Q: What does HSE06 + SOC give for the In₀.₀₆₂₅Ga₀.₉₃₇₅P₀.₃₁₂₅Sb₀.₆₈₇₅/Hg₀.₁₈₇₅Zn₀.₈₁₂₅Se₀.₆₂₅Te₀.₃₇₅ heterojunction on InP(110) (remark: this method failed a lab check: barrier for electrons)?
A: The ΔEc (second layer relative to the first layer) is -0.353 eV.

Q: What does HSE06 + SOC give for the GaN/In₀.₁₈₇₅Al₀.₆₂₅Ga₀.₁₈₇₅N heterojunction on GaN(0001) (remark: the electron barrier from the first layer into the second missed its lab check)?
A: The ΔEc (second layer relative to the first layer) is 0.108 eV.

Q: What does HSE06 + SOC give for the InₓAl₁₋ₓP (x = 0.5)/GaAs heterojunction on GaAs(110)?
A: The ΔEc (second layer relative to the first layer) is -0.185 eV.
When the interface of GaAs with In0.5Al0.5P is measured, the conduction band offset is 0.31 eV (In0.5Al0.5P's edge is the higher).

Q: What does HSE06 + SOC give for the Al₀.₉₃₇₅Ga₀.₀₆₂₅P₀.₃₇₅Sb₀.₆₂₅/InP heterojunction on InP(001) (remark: the electron barrier from the first layer into the second and hole barrier from the first layer into the second missed their lab checks)?
A: The ΔEc (second layer relative to the first layer) is -0.571 eV.

Task: estimate the HSE06 + SOC result for the GaSb/AlAs₁₋ₓSbₓ (x = 0.75) heterojunction on GaSb(001).
Answer: ΔEc (second layer relative to the first layer) 0.280 eV

Task: estimate the HSE06 + SOC result for the AlₓGa₁₋ₓAs (x = 0.9375)/In₀.₅Al₀.₄₃₇₅Ga₀.₀₆₂₅P heterojunction on GaAs(110).
Answer: ΔEc (second layer relative to the first layer) 0.084 eV

Task: estimate the HSE06 + SOC result for the InₓAl₁₋ₓP (x = 0.5)/Ge heterojunction on Ge(110) (remark: this method failed a lab check: barrier for electrons).
Answer: ΔEc (second layer relative to the first layer) -0.189 eV

Task: estimate the HSE06 + SOC result for the InₓAl₁₋ₓP (x = 0.4375)/MgS heterojunction on GaAs(110) (remark: this method failed a lab check: barrier for electrons).
Answer: ΔEc (second layer relative to the first layer) 0.303 eV